{"formula": "Y₃MgAlS₇", "sg": "P6₃", "case": "T = 600 K", "xc": "r²SCAN", "median mean free path Λ of thermal energy carriers [nm]": 14, "thermal-conductivity-weighted median phonon group velocity [km/s]": 2.9, "median phonon lifetime (heat-carrying modes) [ps]": 4.3}
{"formula": "ZnNiCoF6", "sg": "P-31c", "case": "at 300 K", "xc": "r2SCAN+U", "median mean free path Λ of thermal energy carriers [nm]": 25, "thermal-conductivity-weighted median phonon group velocity [km/s]": 2.9, "median phonon lifetime (heat-carrying modes) [ps]": 8.0}
{"formula": "MgCr₂SnSe₆", "sg": "R3", "case": "T = 300 K", "xc": "r²SCAN", "median mean free path Λ of thermal energy carriers [nm]": 69, "thermal-conductivity-weighted median phonon group velocity [km/s]": 2.4, "median phonon lifetime (heat-carrying modes) [ps]": 24}
{"formula": "AgCrZrS₄", "sg": "Imma", "case": "T = 300 K", "xc": "r²SCAN", "median mean free path Λ of thermal energy carriers [nm]": 21, "thermal-conductivity-weighted median phonon group velocity [km/s]": 2.2, "median phonon lifetime (heat-carrying modes) [ps]": 11}
{"formula": "Mg30CdZnO32", "sg": "P4/mmm", "case": "at 300 K", "xc": "r²SCAN", "median mean free path Λ of thermal energy carriers [nm]": 270, "thermal-conductivity-weighted median phonon group velocity [km/s]": 5.8, "median phonon lifetime (heat-carrying modes) [ps]": 51}
{"formula": "SrMgBiF", "sg": "P4/nmm", "case": "T = 600 K", "xc": "r2SCAN+rVV10", "median mean free path Λ of thermal energy carriers [nm]": 6.9, "thermal-conductivity-weighted median phonon group velocity [km/s]": 1.8, "median phonon lifetime (heat-carrying modes) [ps]": 4.9}
{"formula": "CaMn₂Bi₂", "sg": "P2₁/m", "case": "T = 300 K", "xc": "r²SCAN", "median mean free path Λ of thermal energy carriers [nm]": 17, "thermal-conductivity-weighted median phonon group velocity [km/s]": 1.6, "median phonon lifetime (heat-carrying modes) [ps]": 9.6}
{"formula": "Ag2CdSnS4", "sg": "I-42m", "case": "at 300 K", "xc": "r2SCAN+rVV10", "median mean free path Λ of thermal energy carriers [nm]": 2.9, "thermal-conductivity-weighted median phonon group velocity [km/s]": 1.2, "median phonon lifetime (heat-carrying modes) [ps]": 2.1}
{"formula": "Zn₂SnSiN₄", "sg": "Pmn2₁", "case": "T = 600 K", "xc": "r²SCAN", "median mean free path Λ of thermal energy carriers [nm]": 150, "thermal-conductivity-weighted median phonon group velocity [km/s]": 3.5, "median phonon lifetime (heat-carrying modes) [ps]": 33}
{"formula": "CN", "sg": "Pnnm", "case": "T = 600 K", "xc": "r²SCAN", "median mean free path Λ of thermal energy carriers [nm]": 54, "thermal-conductivity-weighted median phonon group velocity [km/s]": 8.7, "median phonon lifetime (heat-carrying modes) [ps]": 5.6}
{"formula": "BaPdTeO₆", "sg": "P312", "case": "T = 600 K", "xc": "r²SCAN", "median mean free path Λ of thermal energy carriers [nm]": 10, "thermal-conductivity-weighted median phonon group velocity [km/s]": 2.5, "median phonon lifetime (heat-carrying modes) [ps]": 5.4}
{"formula": "molybdenum trichloride", "sg": "P3̄1c", "case": "T = 300 K", "xc": "r2SCAN+U+rVV10", "median mean free path Λ of thermal energy carriers [nm]": 22, "thermal-conductivity-weighted median phonon group velocity [km/s]": 1.9, "median phonon lifetime (heat-carrying modes) [ps]": 9.3}
{"formula": "Mg2ZnN2", "sg": "I4/mmm", "case": "at 300 K", "xc": "r²SCAN", "median mean free path Λ of thermal energy carriers [nm]": 38, "thermal-conductivity-weighted median phonon group velocity [km/s]": 4.4, "median phonon lifetime (heat-carrying modes) [ps]": 8.3}
{"formula": "C16 copper dialuminide", "case": "T = 600 K", "xc": "r²SCAN", "median mean free path Λ of thermal energy carriers [nm]": 10, "thermal-conductivity-weighted median phonon group velocity [km/s]": 3.1, "median phonon lifetime (heat-carrying modes) [ps]": 3.0}
{"formula": "beryllium diphosphide", "sg": "P4₁2₁2", "case": "T = 300 K", "xc": "r²SCAN", "median mean free path Λ of thermal energy carriers [nm]": 370, "thermal-conductivity-weighted median phonon group velocity [km/s]": 4.6, "median phonon lifetime (heat-carrying modes) [ps]": 72}
{"formula": "Sr₃AlAs₃", "sg": "Cmce", "case": "T = 300 K", "xc": "r2SCAN+rVV10", "median mean free path Λ of thermal energy carriers [nm]": 32, "thermal-conductivity-weighted median phonon group velocity [km/s]": 2.2, "median phonon lifetime (heat-carrying modes) [ps]": 12}
{"formula": "InSbS₄", "sg": "Imma", "case": "T = 600 K", "xc": "r²SCAN", "median mean free path Λ of thermal energy carriers [nm]": 33, "thermal-conductivity-weighted median phonon group velocity [km/s]": 2.3, "median phonon lifetime (heat-carrying modes) [ps]": 13}
{"formula": "antifluorite dicalcium silicide", "case": "T = 300 K", "xc": "r²SCAN", "median mean free path Λ of thermal energy carriers [nm]": 39, "thermal-conductivity-weighted median phonon group velocity [km/s]": 3.8, "median phonon lifetime (heat-carrying modes) [ps]": 9.4}
{"formula": "InSbS", "sg": "Cm", "case": "T = 600 K", "xc": "r2SCAN+rVV10", "median mean free path Λ of thermal energy carriers [nm]": 31, "thermal-conductivity-weighted median phonon group velocity [km/s]": 1.8, "median phonon lifetime (heat-carrying modes) [ps]": 16}
{"formula": "chalcopyrite BeSnP₂", "case": "T = 600 K", "xc": "r²SCAN", "median mean free path Λ of thermal energy carriers [nm]": 160, "thermal-conductivity-weighted median phonon group velocity [km/s]": 3.0, "median phonon lifetime (heat-carrying modes) [ps]": 56}
{"formula": "Föppl-structure lithium peroxide", "case": "T = 300 K", "xc": "r²SCAN", "median mean free path Λ of thermal energy carriers [nm]": 6.4, "thermal-conductivity-weighted median phonon group velocity [km/s]": 4.4, "median phonon lifetime (heat-carrying modes) [ps]": 1.3}
{"formula": "ZrTi₂O₆", "sg": "Cm", "case": "T = 300 K", "xc": "r²SCAN", "median mean free path Λ of thermal energy carriers [nm]": 4.3, "thermal-conductivity-weighted median phonon group velocity [km/s]": 3.5, "median phonon lifetime (heat-carrying modes) [ps]": 1.3}
{"formula": "Ba3Ta2VO9", "sg": "P-3m1", "case": "at 300 K", "xc": "r2SCAN+U", "median mean free path Λ of thermal energy carriers [nm]": 44, "thermal-conductivity-weighted median phonon group velocity [km/s]": 2.8, "median phonon lifetime (heat-carrying modes) [ps]": 13}
{"formula": "Ba₂CrTaO₆", "sg": "P6₃/mmc", "case": "T = 600 K", "xc": "r2SCAN+U", "median mean free path Λ of thermal energy carriers [nm]": 26, "thermal-conductivity-weighted median phonon group velocity [km/s]": 3.1, "median phonon lifetime (heat-carrying modes) [ps]": 7.8}
{"formula": "MgGaAlTe₂Se₂", "sg": "C2", "case": "T = 600 K", "xc": "r2SCAN+rVV10", "median mean free path Λ of thermal energy carriers [nm]": 41, "thermal-conductivity-weighted median phonon group velocity [km/s]": 2.0, "median phonon lifetime (heat-carrying modes) [ps]": 18}
{"formula": "Cu2Ge2AsP3", "sg": "C2", "case": "at 600 K", "xc": "r²SCAN", "median mean free path Λ of thermal energy carriers [nm]": 67, "thermal-conductivity-weighted median phonon group velocity [km/s]": 2.6, "median phonon lifetime (heat-carrying modes) [ps]": 23}
{"formula": "nickel gallium sulfide", "sg": "C2", "case": "T = 600 K", "xc": "r²SCAN", "median mean free path Λ of thermal energy carriers [nm]": 15, "thermal-conductivity-weighted median phonon group velocity [km/s]": 2.8, "median phonon lifetime (heat-carrying modes) [ps]": 5.2}
{"formula": "Sr₂VO₄Cl", "sg": "Pbcm", "case": "T = 600 K", "xc": "r²SCAN", "median mean free path Λ of thermal energy carriers [nm]": 4.4, "thermal-conductivity-weighted median phonon group velocity [km/s]": 2.2, "median phonon lifetime (heat-carrying modes) [ps]": 2.1}
{"formula": "InRuO4", "sg": "P2/c", "case": "at 300 K", "xc": "r²SCAN", "median mean free path Λ of thermal energy carriers [nm]": 62, "thermal-conductivity-weighted median phonon group velocity [km/s]": 3.1, "median phonon lifetime (heat-carrying modes) [ps]": 18}
{"formula": "Mn₂PtS₆", "sg": "C2/m", "case": "T = 300 K", "xc": "r2SCAN+rVV10", "median mean free path Λ of thermal energy carriers [nm]": 120, "thermal-conductivity-weighted median phonon group velocity [km/s]": 2.7, "median phonon lifetime (heat-carrying modes) [ps]": 41}
{"formula": "orthorhombic lanthanum gallate", "case": "T = 300 K", "xc": "r²SCAN", "median mean free path Λ of thermal energy carriers [nm]": 27, "thermal-conductivity-weighted median phonon group velocity [km/s]": 2.9, "median phonon lifetime (heat-carrying modes) [ps]": 9.1}
{"formula": "terbium metaborate", "sg": "Pbcn", "case": "T = 600 K", "xc": "r²SCAN", "median mean free path Λ of thermal energy carriers [nm]": 4.6, "thermal-conductivity-weighted median phonon group velocity [km/s]": 3.1, "median phonon lifetime (heat-carrying modes) [ps]": 2.0}